DFT results

We ran HSE06@PBE on NaN3 (space group C2/m) (at 4.5 GPa) and found that its calculated minimum vertical band gap is 6.003 eV.
When Ga2InScSe6 (space group R3) is calculated with PBEsol, the formation energy from the elements is -0.71 eV atom⁻¹.
When Cd5SeTe4 (space group I4/mmm) (+2% uniaxial strain along [110], other dimensions held) is calculated with SevenNet-l3i5 (machine-learned potential), the strain energy per atom is 2.516 meV/atom and the uniaxial stress (tension positive) is 1.388 GPa.
When Ge5N8Sn (space group R-3m) (ε_biax = -2.4% in the (11-20) plane) is calculated with MACE-MPA-0 (machine-learned potential), the strain energy per atom is 17.00 meV/atom and the mean in-plane stress σ_∥ (positive = tensile) is -10.81 GPa.